Simulation summary

transition state of the gas-phase protolysis Ni(CH2CHCH2)Cp + HI → Ni(CH2CHCH2)I + CpH, reaction path with 2S+1 = 1 by ωB97X-D3(BJ) => Ni···C separation in the bond undergoing cleavage 2.11 Å, Ni-C Mayer bond order (breaking bond) 1.78, H···I separation in the bond undergoing cleavage 2.01 Å, H-I Mayer bond order (breaking bond) 0.49, length of the forming Ni–I bond 3.75 Å, Mayer bond order between the bond-forming Ni and I atoms 0.07
gaseous Ni(CO)3(NH3), name: amminetricarbonylnickel by ωB97X-D3(BJ) => nickel–carbon distance (centre to ligand) 1.805 Å, internuclear separation R(Ni–N) 2.136 Å, θ(C–Ni–C) 112 degrees, C-Ni-N bond angle 107 degrees
gaseous NiMe2⁺, doublet, cation of: dimethylnickel by ωB97X-D3(BJ) => nickel–carbon distance (centre to ligand) 1.888 Å, θ(C–Ni–C) 87 degrees
gaseous Ni(CO)(N2)⁻, doublet, anion of: carbonyl(dinitrogen)nickel by ωB97X-D3(BJ) => internuclear separation R(Ni–C) 1.702 Å, nickel–nitrogen distance (centre to ligand) 1.795 Å, C-Ni-N bond angle 180 degrees
gas-phase ligand exchange Ni(CH2CHCH2)Cp + Al(CH3)3 → Ni(CH2CHCH2)(CH3) + Al(CH3)2Cp by ωB97X-D3(BJ) => Ni-C bond length in the first product (bond formed by the reaction) 1.89 Å, MBO of the newly formed Ni–C bond in product 1 0.93, Hirshfeld charge of Ni in the first product 0.18 e, Al-C distance (new bond, second product) 2.26 Å, Al-C Mayer BO (bond formed, product 2) 1.88, Hirshfeld partial charge q(Al) in the second product 0.50 e
gas-phase conversion of (C5H5)Ni(allyl) to (C5H5)NiH by SiH$_2$Cl$_2$ with release of SiHCl$_2$CH$_2$CHCH$_2$ by ωB97X-D3(BJ) => Ni–C bond distance (reacting bond, first reactant) 1.94 Å, Ni–C Mayer bond order in the first reactant (reacting bond) 1.96, first reactant's Hirshfeld charge on nickel 0.10 e, separation between the Si and H atoms of the second reactant's reacting bond 1.47 Å, MBO(Si–H) for the reacting bond in the second reactant 0.94, Hirshfeld partial charge on the Si atom of the second reactant 0.35 e
gaseous Ni(CO)3(NCMe)⁺, doublet, cation of: (acetonitrile)tricarbonylnickel by ωB97X-D3(BJ) => nickel–carbon distance (centre to ligand) 1.975 Å, internuclear separation R(Ni–N) 1.994 Å, smallest carbon–nickel–carbon angle 101 degrees, θ$_{max}$(C–Ni–C) 123 degrees, narrowest C–Ni–N angle 99 degrees, maximum bond angle θ(C-Ni-N) 137 degrees
gaseous Ni(CO)2(PH3)⁻, doublet, anion of: dicarbonyl(phosphine)nickel by ωB97X-D3(BJ) => nickel–carbon distance (centre to ligand) 1.758 Å, internuclear separation R(Ni–P) 2.116 Å, θ(C–Ni–C) 130 degrees, narrowest C–Ni–P angle 114 degrees, maximum bond angle θ(C-Ni-P) 116 degrees